Calculated properties

a free-standing (101) film of 7 cation layers cut from monoclinic (P21/c) Hf0.5Zr0.5O2, Hf and Zr in alternate planes, bare; HSE06 on r2SCAN+rVV10 geometries (remark: not checked against measurements; the k-mesh can miss a band edge); depth of the bulk conduction band minimum below the mean vacuum level of the two faces: 1.58 eV
a-InZnO (In:Zn = 1:1), Zn atom (bonded to 5 O at 1.93 to 2.48 Å), quenched structure 3, no defects; LAK on r2SCAN geometries (remark: such values missed their lab check; a learned potential made the glass); zinc-67 quadrupolar coupling C_Q: -22.7 MHz
Mo(NH)Br3(ad) → Mo(NH)Br2(ad) + Br(ad) on β-Mo2N(001) (Mo/N-terminated); optB88-vdW//rev-vdW-DF2 (remark: this method puts whole depositions too far uphill; the program warned about an electronic state); reaction energy relative to isolated adsorbed species, without coadsorbate interactions: -0.02 eV
Al(C2H5)F(ads) on CoAl(110) with Al/Co termination; optB88-vdW//rev-vdW-DF2 (remark: the same calculation in rev-vdW-DF2 missed its lab check); formation energy taking Al(s), CH4(g), HF(g) and H2(g) as the reference states: -1.84 eV
SiCl4 adsorbed on Si(111), with one OH on each top Si atom, coverage 0.87 per nm², intact; RPA@PBEsol//r2SCAN+rVV10 (remark: not checked against measurements; an idealized termination); adsorption energy (negative if bound): -0.25 eV
ferroelectric Ta2Bi2SrO9, Zn atom occupying a Ta lattice site (ZnTa), atoms exchanged with reservoirs of the pure elements; rev-vdW-DF2 with HSE06 band edges (remark: not checked against measurements); defect formation energy with EF halfway between the VBM and CBM: 7.98 eV; ground-state defect charge for EF − EV = Eg/2: -3 e
CH3C(CH3)O adsorbed on Ru(0001); r2SCAN+rVV10//rev-vdW-DF2 (remark: the same calculation in rev-vdW-DF2 missed its lab check); adsorption energy E_ads (negative = bound): -1.31 eV; formation energy (gas-phase references: CH4, H2O, H2): 1.92 eV
amorphous multicomponent oxide with In, Ga and Zn cations in a mole ratio of 1:1:4, O atom (neighbours Zn at 1.93 Å (which has 4 O), Zn at 1.97 Å (4 O), In at 2.04 Å (5 O); 2.77 Å from the defect) at interstitial H (charge -1; as H on metal; nearest metals Zn at 1.6 Å, Zn at 2.0 Å, Zn at 2.5 Å, Zn at 2.7 Å and Zn at 3.1 Å); HSE06 on r2SCAN geometries (remark: such values missed their lab check; a learned potential made the glass; usually not the lowest form at this charge; the sign means little, as η is near 1); ¹⁷O quadrupolar coupling constant C_Q: 4.48 MHz; electric field gradient asymmetry parameter: 0.98